crystalline HfScN2 on a-HfO2 by r2SCAN with HSE06 band edges (remark: a learned potential made the glass; doubtful) → Schottky barrier Φ_p 4.502 eV
GaSb (110) with a Tb overlayer by r2SCAN with HSE06 band edges (remark: this method failed a lab check: a barrier's change between two contacts on one III–V crystal; this method failed a lab check: a barrier's change between two nitrides or other such compounds on Si or Ge; 4f levels left out) → Schottky barrier Φ_n 0.31 eV, Schottky barrier Φ_p 0.23 eV
InAlAs2 (110) with an YB12 overlayer by r2SCAN with HSE06 band edges (remark: this method failed its lab check) → Schottky barrier Φ_n 0.64 eV, Schottky barrier Φ_p 0.72 eV
Mo3Si on a-HfSiO4 by r2SCAN with HSE06 band edges (remark: a learned potential made the glass; doubtful) → Schottky barrier Φ_p 4.416 eV